| formula | case | functional | remark | ν̃_harm [cm⁻¹] |
|---|---|---|---|---|
| α-cristobalite SiO2(101) slab bearing 4.9 single silanols (≡Si-OH) per square nanometer of surface | band of the Mg-O stretch of OH2 bonded to Mg (one mode per cell) at the reacting site before the step Mg-O-H* + HfCl4 → Mg-O-HfCl3* + HCl (earlier: MgCp2 binds at O-H and loses Cp as CpH, then H2O replaces the grafted group's Cp with OH, releasing CpH), simulation cell of 1.6 nm² | GGA-PBEsol | such values missed their lab check in r2SCAN+rVV10; other bonds also changed, which the equation doesn't show; less sure, as it couples to atoms that were held | 439 |